Heusler Ru₂MnGa [Fm-3m, #225]
functional: r²SCAN
rms displacement along one axis at 298 K (Ru): 0.058 Å
rms displacement along one axis at 298 K (Mn): 0.059 Å
rms displacement along one axis at 298 K (Ga): 0.064 Å

NbS₂Cl₂ [C2/m, #12]
functional: r²SCAN+rVV10 and r²SCAN
strongest Raman line: 599 cm-1
strongest Raman line percent of area: 38
strongest Raman line efficiency: 1200 ×10⁻⁹ per cm per sr
total Raman efficiency: 3000 ×10⁻⁹ per cm per sr
mean electronic permittivity: 5.14

TaCr₂ [Fd-3m, #227], evaluated at temperature T = 600 K
functional: r²SCAN
cubic forces at classical thermal displacements percent of harmonic: 11
four phonon percent of heat carrying phonons scattering: 4
tunnelling percent of conductivity: 1

KGdTe₄ [P4/nbm, #125]
functional: r²SCAN+rVV10
remark: without LO-TO splitting
highest zone-center phonon: 181 cm-1

Ba₂B₂O₅ [P2₁/c, #14]
functional: r²SCAN
volume: 16 Å³/atom

tetragonal LaOF [P4/nmm, #129], evaluated at temperature T = 300 K
functional: r²SCAN
lattice thermal conductivity: 7.1 W/(m K)
isotopically pure lattice thermal conductivity: 7.1 W/(m K)
lattice thermal conductivity in 100 nm grains: 5.2 W/(m K)
lattice thermal diffusivity: 3.2 mm²/s
isochoric heat capacity: 2.24 MJ/(m³ K)
heat capacity weighted anharmonic linewidth percent of frequency: 2.4

α-BaZr(PO4)2 [C2/m], electrons
functional: HSE06 + spin-orbit coupling
Seebeck coefficient at 600 K (doping 1e+18 per cm³): -743 μV/K
Seebeck coefficient at 600 K (doping 1e+19 per cm³): -545 μV/K
Seebeck coefficient at 600 K (doping 1e+20 per cm³): -346 μV/K
Seebeck coefficient at 600 K (doping 1e+21 per cm³): -148 μV/K

Ba3Ga4O9 [P-1]
functional: r²SCAN
electron Frohlich coupling: 2.43
electron polaron binding: 112 meV
electron polaron mass: 0.63 m_e
hole Frohlich coupling: 11.4
mean longitudinal polar phonon: 45 meV

AgAlTeSe [I2₁2₁2₁, #24], electrons
functional: r²SCAN + spin-orbit coupling
Seebeck coefficient at 600 K (doping 1e+18 per cm³): -359 μV/K
Seebeck coefficient at 600 K (doping 1e+19 per cm³): -176 μV/K
Seebeck coefficient at 600 K (doping 1e+20 per cm³): -57 μV/K

SrAg₂GeS₄ [I222, #23]
functional: r²SCAN + spin-orbit coupling
remark: The undoped crystal's own electrons and holes change the coefficient by 10 μV/K or more up to 10¹⁸ per cm³ at 900 K, and the second set's often at heavier doping and lower temperature too. Those values hang on the gap, and on giving electrons and holes the same relaxation time. r2SCAN usually makes a gap too narrow. HSE06 gives these bands a gap of 1.41 eV
undoped Seebeck coefficient with scattering by density of states (600 K): -406 μV/K
undoped Seebeck coefficient with scattering by density of states (900 K): -217 μV/K

AgBiO₂ [P2₁/m, #11], electrons
functional: HSE06 + spin-orbit coupling
Seebeck coefficient at 600 K (doping 1e+18 per cm³): -494 μV/K
Seebeck coefficient at 600 K (doping 1e+19 per cm³): -299 μV/K
Seebeck coefficient at 600 K (doping 1e+20 per cm³): -126 μV/K

ZnAlPSe [R3m, #160], holes
functional: r²SCAN + spin-orbit coupling
Seebeck coefficient at 900 K (doping 1e+18 per cm³): 711 μV/K
Seebeck coefficient at 900 K (doping 1e+19 per cm³): 513 μV/K
Seebeck coefficient at 900 K (doping 1e+20 per cm³): 320 μV/K
Seebeck coefficient at 900 K (doping 1e+21 per cm³): 151 μV/K